Computed values

Within optPBE-vdW, the (0001) surface plane of hexagonal neptunium triiodide (P6_3/m) (9.1 Å thick film) (remark: not the ground state) is found to have a largest on-site spin moment of 4.019 Bohr magnetons.

Within HSE, the (11-20) surface plane of rhombohedral CrLiSe2 (R-3m) (11.0 Å thick film) is found to have a largest on-site spin moment of 3.201 Bohr magnetons.

Within HSE, a hydrogen-for-oxygen substitution (next to 2 Ga and 1 Ta) in wolframite-type gallium tantalate (P2/c) (1 out of 16) (remark: doubtful: differences from other cells or methods may come from unequal k-meshes, smearings or other settings) is found to have a largest on-site spin moment of 0.319 Bohr magnetons.

A tellurium-for-copper substitution in 3R beta-CuCNS (1 out of 8) was studied in r2SCAN+rVV10 (remark: doubtful: differences from other cells or methods may come from unequal k-meshes, smearings or other settings), where its largest on-site spin moment equals 0.224 Bohr magnetons.